compound & space group & system & theory & remark & result & expt. \\
\hline
NiO2 & - & substitutional F impurity at the O site (F_O) in a sheet, sublattice concentration 1/24 & PBEsol & doubtful: differences from other cells or methods may come from unequal k-meshes, smearings or other settings & maximum local spin moment 0.220 μB & - \\
K3BP2 & C2/c & (110) surface, 6.2 Å film & r²SCAN+D3(BJ) & - & valence band maximum below the vacuum level 2.96 eV & - \\
Mg3Zn2In & P4/mmm & (110) facet, 9.2 Å thick film & PBEsol+D3(BJ) & doubtful: it includes the strain energy of another functional's geometry & specific surface energy 1.17 J/m² & - \\
RhCu2In & I-4m2 & (100) facet, 7.8 Å thick film & LDA & doubtful: it includes the strain energy of another functional's geometry & specific surface energy 1.99 J/m² & - \\
Sn2Si3C2Ge3 & C2 & substitutional Pb impurity at the Sn site (Pb_Sn), sublattice concentration 1/6 & HSE06 & - & computed width of the largest electronic gap close to EF 0.512 eV; computed HOMO-LUMO gap 0.512 eV & - \\
CaYIn6 & P4/mmm & substitutional Sr impurity at the Y site (Sr_Y), sublattice concentration 1/4 & HISS & - & N(E) within ~0.4 eV of EF 0.392 states/eV per atom & - \\
Ga2Al2AsSb3 & Cm & - & r2SCAN & - & cell length a 7.408 angstrom; lattice parameter b 4.278 angstrom; cell parameter along the c axis 28.02 angstrom & - \\
NiSn6Bi & C2/m & (110) facet, 3.4 Å thick film & HSE06 & doubtful & workfunction 4.51 eV & - \\
CoAl3 & P4_2/mnm & - & HSE06 & doubtful: it includes the strain energy of another functional's geometry & formation energy from the elements -0.31 eV/atom & CoAl3 (phase not stated): formation enthalpy -36.4 kcal/mol (298 K) \\
TiGaAl & I4_1/amd & - & r2SCAN & - & formation energy from the elements -0.49 eV/atom & - \\
CoS & P-3m1 & Bi substituting for Co, 1 in 18 & r2SCAN & doubtful: two programs disagree under PBEsol & net spin magnetic moment per cell 28.3 μB & - \\
GeSnSiC3 & P1 & - & PET-OMat-S (machine-learned potential) & - & formation energy from the elements 0.60 eV/atom & - \\
YAuGa6 & P4/mmm & neutral Y-on-Ga antisite (next to 5 Ga), 32-atom cell, from the pure elements & r²SCAN+SOC & - & formation energy 0.41 eV & - \\
Mg2CdHgTe4 & Amm2 & neutral Li in an interstitial position (Li_i), 32 atoms per supercell & r2SCAN & - & largest host-atom relaxation distance 0.148 angstrom & - \\
PtCu3 & Pm-3m & (111) surface, 4.2 Å film & PBEsol & doubtful & N(E) within ~0.2 eV of EF 0.481 states/eV per atom & - \\
Y4TaN5 & I4 & substitutional As impurity at the N site (As_N) (6-fold site), sublattice concentration 1/20 & HSE06 & - & substitution energy E_sub 3.08 eV & - \\